Simulation summary

| formula | system | theory | remark | result |
|---|---|---|---|---|
| Ge(110):F with one F per top Ge | etch step (*Ge)GeF3 + Br(g) → *Ge• + GeBrF3(g) (Br• breaking the last Ge-Ge back bond; once the site has reacted with 2 F2), 1.36 nm² cell | transition-state theory on HSE06-D3(BJ)//r2SCAN+rVV10 | this method missed its lab check on barriers; semilocal DFT tends to lower or remove radicals' barriers; without the halogen atom's spin-orbit coupling | log10(rate/s⁻¹) per free site, from the gas at 1 Torr and 25 °C 0.1; log10(rate/s⁻¹) per free site, from the gas at 1 Torr and 250 °C 1.8; log10(rate/s⁻¹) per free site, from the gas at 1 Torr and 600 °C 2.7 |
| β-ZrF4(100) surface | ligand transfer F* + SOCl2 → Cl* + SOFCl, which hands Cl to a top Zr atom (originally bonded to 6 F), 1.54 nm² cell | transition-state theory on HSE06-D3(BJ)//r2SCAN+rVV10 | r2SCAN+rVV10 missed its lab check on barriers; a higher saddle may lie on the way; a lower path may exist | log10(rate/s⁻¹) per free site, from the gas at 1 Torr and 150 °C -4.5; log10(rate/s⁻¹) per free site, from the gas at 1 Torr and 250 °C -3.6; log10(rate/s⁻¹) per free site, from the gas at 1 Torr and 350 °C -2.9; log10 of the unimolecular rate constant in s⁻¹ at 150 °C, adsorbed state to transition state -3.1; log10 of the unimolecular rate constant in s⁻¹ at 250 °C, adsorbed state to transition state 0.0; log10 of the unimolecular rate constant in s⁻¹ at 350 °C, adsorbed state to transition state 2.0 |
| Si(100)-(2×1):F with one F per dimer atom | etch step (*Si)2(*SiF)SiF + NF3(g) → (*Si)(*SiF)SiF2 + *Si(NF2) (NF3 breaking the Si-Si back bond), 1.18 nm² cell | transition-state theory on rev-vdW-DF2//r2SCAN+rVV10 | r2SCAN+rVV10 missed its lab check on barriers; a lower path may exist; other bonds change too | log10(r/s⁻¹) for barrier crossing per vacant site from the gas at 1 Torr and 25 °C -0.4; log10(r/s⁻¹) for barrier crossing per vacant site from the gas at 1 Torr and 250 °C 0.8; log10(r/s⁻¹) for barrier crossing per vacant site from the gas at 1 Torr and 600 °C 1.7; common logarithm of the rate coefficient in s⁻¹ for crossing the barrier from the adsorbed state at 25 °C 7.8; common logarithm of the rate coefficient in s⁻¹ for crossing the barrier from the adsorbed state at 250 °C 9.9 |
| (101) surface of α-cristobalite SiO2 with 4.9 Q³ silanols per nm² | reaction O-B(OiPr)2* + H2O → O-B(OH)(OiPr)* + iPrOH (co-reactant's ligand exchange; following O-H* + B(OiPr)3 → O-B(OiPr)2* + iPrOH; the grafted B is bonded to one O of the surface), 1.63 nm² cell | transition-state theory on HSE06-D3(BJ)//r2SCAN+rVV10 with a ωB97M-V cluster correction | r2SCAN+rVV10 missed its lab check on barriers; the products lie above the transition state | log10(r/s⁻¹) per free site from the gas at 1 Torr and 100 °C -2.5; log10(r/s⁻¹) per free site from the gas at 1 Torr and 200 °C -1.9; log10(r/s⁻¹) per free site from the gas at 1 Torr and 300 °C -1.5; log10(r/s⁻¹) per free site from the gas at 1 Torr and 400 °C -1.3; common logarithm of the rate coefficient in s⁻¹ for reaction from the adsorbed state at T = 100 °C 1.6; common logarithm of the rate coefficient in s⁻¹ for reaction from the adsorbed state at T = 200 °C 3.7 |
| H-saturated diamond(111) | reaction NH2(g) + H* → NH3(g) (abstraction by a radical) at a surface C atom, 0.88 nm² cell | transition-state theory on HSE06-D3(BJ)//r2SCAN+rVV10 with a ωB97M-V cluster correction | r2SCAN+rVV10 missed its lab check on barriers | log10(rate/s⁻¹) per free site from the gas at 1 Torr, 700 °C 2.7; log10(rate/s⁻¹) per free site from the gas at 1 Torr, 900 °C 3.0; log10(rate/s⁻¹) per free site from the gas at 1 Torr, 1100 °C 3.2 |
| SnF4(001) | ligand transfer F* + TiCl4 → Cl* + TiFCl3, which hands Cl to a top Sn atom (originally bonded to 6 F; already with 1 Cl in place of as many F), 1.65 nm² cell | transition-state theory on rev-vdW-DF2//r2SCAN+rVV10 | r2SCAN+rVV10 missed its lab check on barriers; a lower path may exist; the products lie above the transition state; the saddle may be that of another motion | log10(rate/s⁻¹) per free site, from the gas at 1 Torr and 150 °C -3.1; log10(rate/s⁻¹) per free site, from the gas at 1 Torr and 250 °C -2.6; log10(rate/s⁻¹) per free site, from the gas at 1 Torr and 350 °C -2.3; log10 of the unimolecular rate constant in s⁻¹ at 150 °C, adsorbed state to transition state 6.3; log10 of the unimolecular rate constant in s⁻¹ at 250 °C, adsorbed state to transition state 7.1; log10 of the unimolecular rate constant in s⁻¹ at 350 °C, adsorbed state to transition state 7.7 |
| fluorinated (0001)-oriented alpha-phase Al2O3, fluorine areal density 15.3×10¹⁴ cm⁻² | ligand transfer F* + AlH(CH3)2 → H* + AlF(CH3)2, which hands H to a top Al atom (originally bonded to 3 O and 3 F), 1.37 nm² cell | transition-state theory on HSE06-D3(BJ)//r2SCAN+rVV10 | r2SCAN+rVV10 missed its lab check on barriers; a lower path may exist | log10(rate/s⁻¹) per free site, from the gas at 1 Torr and 150 °C -14.5; log10(rate/s⁻¹) per free site, from the gas at 1 Torr and 250 °C -11.6; log10(rate/s⁻¹) per free site, from the gas at 1 Torr and 350 °C -9.5; log10 of the unimolecular rate constant in s⁻¹ at 150 °C, adsorbed state to transition state -7.4; log10 of the unimolecular rate constant in s⁻¹ at 250 °C, adsorbed state to transition state -3.6; log10 of the unimolecular rate constant in s⁻¹ at 350 °C, adsorbed state to transition state -1.1 |
| Pt(111) clean surface | reaction SiCl4 → SiCl3* + Cl* (dissociative adsorption), 1.07 nm² cell | transition-state theory on RPBE//r2SCAN+rVV10 | r2SCAN+rVV10 missed its lab check on barriers; its electronic state is in doubt | log10(rate/s⁻¹) per free site from the gas at 1 Torr, 300 °C -9.7; log10(rate/s⁻¹) per free site from the gas at 1 Torr, 400 °C -8.0 |